Computed values

Ni2Si (space group Pnma), point defect H_i, another low-lying interstitial site, hydrogen adjacent to 3 nickel and 2 silicon atoms, 1.58 Å from the nearest nickel position in the perfect crystal | r2SCAN+rVV10 on rescaled r2SCAN geometries (remark: not checked against measurements) | E − E_ref (no ZPE, ref. = most stable site in r2SCAN, with H adjacent to 5 Ni + 1 Si): 0.25 eV
NiSi (space group Pnma), interstitial H, another low site, H next to 2 Ni and 2 Si, 1.58 Å from the nearest ideal Ni site | PBEsol on rescaled r2SCAN geometries (remark: not checked against measurements) | E − E_ref (no ZPE, ref. = most stable site in r2SCAN, with H adjacent to 3 Ni + 2 Si): 0.26 eV
AlNi (space group Pm-3m), point defect O_i, another low-lying configuration, oxygen surrounded by 3 aluminum and 2 nickel atoms, 1.47 Å from the nearest nickel position in the pristine host | DFT-r2SCAN (remark: not checked against measurements) | E − E_ref (no ZPE, ref. = most stable site in r2SCAN, with O adjacent to 2 Al + 2 Ni): 0.06 eV
TaN (space group P-6m2), point defect C_i, another low site, C takes a site of N and pushes that atom out, C next to 1 N, host N displaced off the lattice sites, 0.61 Å from the nearest ideal N site | r2SCAN+rVV10 on rescaled r2SCAN geometries (remark: not checked against measurements) | relative energy (above r2SCAN's most stable site, which has C next to 1 N, host N displaced off the lattice sites; without zero-point energy): 0.00 eV